We ran transition-state theory on rev-vdW-DF2//r²SCAN+rVV10 on MoO2Cl2 adsorbed on a full inhibitor layer of aniline (bound by aniline + OH* → C6H6N* + H2O; 3.4 per nm²), less one molecule per cell, on a-SiO₂ with a surface OH coverage of 4.1 per nm² (1.45 nm² cell, gas at 10 Pa) (remark: not checked against measurements; one patch of a glass that a learned potential made; the slab has a lower form; with estimated vibrations) and found that its log10 of the equilibrium fractional coverage by the intact molecule, ignoring reactions (400 °C) is -9.9.

We ran transition-state theory on r²SCAN+rVV10 on MoOF4 adsorbed on a full inhibitor layer of acetylacetone (enol) (bound by Hacac → C5H7O2* + ½ H2; 2.7 per nm²) on clean tungsten (110) surface (1.48 nm² cell, gas at 10 Pa) (remark: not checked against measurements; the adsorbed precursor is ionized, so this holds only at about one per cell; with estimated vibrations) and found that its log10 of the equilibrium fractional coverage by the intact molecule, ignoring reactions (400 °C) is -4.2.

When aniline adsorbed on clean iridium (111) surface (1.02 nm² cell, gas at 10 Pa) is calculated with transition-state theory on r²SCAN+rVV10, the log10 of the equilibrium fractional coverage by the intact molecule, ignoring reactions (250 °C) is 0.0.

When tetrakis(dimethylamido)titanium adsorbed on a full inhibitor layer of (dimethylamino)trimethylsilane (bound by SiMe3(NMe2) → SiC5H14N* + ½ H2; 1.9 per nm²), less one molecule per cell, on clean ruthenium (0001) surface (1.57 nm² cell, gas at 10 Pa) is calculated with transition-state theory on rev-vdW-DF2//r²SCAN+rVV10 (remark: not checked against measurements; with estimated vibrations), the log10 of the equilibrium fractional coverage by the intact molecule, ignoring reactions (250 °C) is -6.1.

When H2O adsorbed on a full inhibitor layer of trichloro(propyl)silane (bound by Si(nPr)Cl3 + H* → SiC3H7Cl2* + HCl; 2.6 per nm²) on a-Si₃N₄ with 4.3 NH₂/nm² and 4.3 NH/nm² (1.16 nm² cell, gas at 10 Pa) is calculated with transition-state theory on optB88-vdW//r²SCAN+rVV10 (remark: r2SCAN+rVV10 missed its lab check on layers' densities and losses; one patch of a glass that a learned potential made; the slab has a lower form), the log10 of the equilibrium fractional coverage by the intact molecule, ignoring reactions (250 °C) is -7.9.

We ran transition-state theory on r²SCAN+rVV10 on bis(tert-butylimido)bis(dimethylamido)molybdenum adsorbed on a full inhibitor layer of pyridine (bound by pyridine → C5H4N* + ½ H2; 4.6 per nm²) on clean molybdenum (110) surface (1.54 nm² cell, gas at 10 Pa) (remark: not checked against measurements; with estimated vibrations) and found that its log10 of the equilibrium fractional coverage by the intact molecule, ignoring reactions (250 °C) is -9.1.

We ran transition-state theory on ωB97M-V//r²SCAN+rVV10 on PH3 adsorbed on amorphous Si₂N₂O functionalized with NH₂ at 1.7/nm², OH at 3.4/nm² and NH at 3.4/nm² (1.18 nm² cell, gas at 10 Pa) (remark: not checked against measurements; one patch of a glass that a learned potential made; the slab has a lower form) and found that its log10 of the equilibrium fractional coverage by the intact molecule, ignoring reactions (250 °C) is -7.4.

When (cyclopentadienyl)tris(dimethylamido)hafnium adsorbed on a full inhibitor layer of ethanol (bound by EtOH → C2H5O* + ½ H2; 4.7 per nm²) on clean copper (111) surface (1.48 nm² cell, gas at 10 Pa) is calculated with transition-state theory on rev-vdW-DF2//r²SCAN+rVV10 (remark: not checked against measurements; with estimated vibrations), the log10 of the equilibrium fractional coverage by the intact molecule, ignoring reactions (250 °C) is -12.0.

When WCl5 adsorbed on a full inhibitor layer of acetylacetone (enol) (bound by Hacac + OH* → C5H7O2* + H2O; 3.6 per nm²), less one molecule per cell, on amorphous Al2O3 with 7.2 OH per nm² (1.11 nm² cell, gas at 10 Pa) is calculated with transition-state theory on r²SCAN+rVV10 (remark: not checked against measurements; one patch of a glass that a learned potential made; the slab has a lower form; with estimated vibrations), the log10 of the equilibrium fractional coverage by the intact molecule, ignoring reactions (400 °C) is -5.6.

We ran transition-state theory on r²SCAN+rVV10 on ethanol adsorbed on clean TiSi₂(001) with the C54 structure (1.57 nm² cell, gas at 10 Pa) (remark: not checked against measurements; the slab has a lower form) and found that its log10 of the equilibrium fractional coverage by the intact molecule, ignoring reactions (250 °C) is -0.9.

When dichlorobis(cyclopentadienyl)hafnium adsorbed on a full inhibitor layer of (dimethylamino)trimethylsilane (bound by SiMe3(NMe2) + H* → SiC3H9* + C2H7N; 2.5 per nm²) on a-HfO₂ with a surface OH coverage of 6.7 per nm² (1.19 nm² cell, gas at 10 Pa) is calculated with transition-state theory on HSE06-D3(BJ)//r²SCAN+rVV10 (remark: not checked against measurements; one patch of a glass that a learned potential made; with estimated vibrations), the log10 of the equilibrium fractional coverage by the intact molecule, ignoring reactions (250 °C) is -5.5.

We ran transition-state theory on r²SCAN+rVV10 on acetylacetone (enol) adsorbed on NH₂/NH₃-terminated AlN(0001), with NH₂ on 3/4 and NH₃ on 1/4 of the topmost Al atoms (1.00 nm² cell, gas at 10 Pa) (remark: not checked against measurements; the polar slab has an unscreened field) and found that its log10 of the equilibrium fractional coverage by the intact molecule, ignoring reactions (250 °C) is -7.5.

When MoCl5 adsorbed on a full inhibitor layer of acetic acid (bound by AcOH + OH* → C2H3O2* + H2O; 5.7 per nm²) on native oxide of Co metal (wurtzite CoO(0001) model, 5.7 bridging OH groups per nm²) (1.40 nm² cell, gas at 10 Pa) is calculated with transition-state theory on r²SCAN+rVV10 (remark: not checked against measurements; its electronic state is in doubt; the adsorbed precursor is ionized, so this holds only at about one per cell; with estimated vibrations), the log10 of the equilibrium fractional coverage by the intact molecule, ignoring reactions (400 °C) is -6.4.

When ethanethiol adsorbed on pristine (100) surface of TiN (1.16 nm² cell, gas at 10 Pa) is calculated with transition-state theory on rev-vdW-DF2//r²SCAN+rVV10 (remark: not checked against measurements), the log10 of the equilibrium fractional coverage by the intact molecule, ignoring reactions (250 °C) is -5.7.

We ran transition-state theory on optB88-vdW//r²SCAN+rVV10 on HfCl4 adsorbed on a full inhibitor layer of (dimethylamino)trimethylsilane (bound by SiMe3(NMe2) + H* → SiC3H9* + C2H7N; 2.7 per nm²), less one molecule per cell, on model native oxide of W: a-WO₃, 4.1 OH nm⁻² (1.46 nm² cell, gas at 10 Pa) (remark: not checked against measurements; one patch of a glass that a learned potential made; with estimated vibrations) and found that its log10 of the equilibrium fractional coverage by the intact molecule, ignoring reactions (250 °C) is -2.5.

We ran transition-state theory on rev-vdW-DF2//r²SCAN+rVV10 on dicarbonyl(cyclopentadienyl)(ethyl)ruthenium adsorbed on Si(100)-(2×1), with one H on each dimer atom (1.18 nm² cell, gas at 10 Pa) (remark: not checked against measurements) and found that its log10 of the equilibrium fractional coverage by the intact molecule, ignoring reactions (250 °C) is -9.7.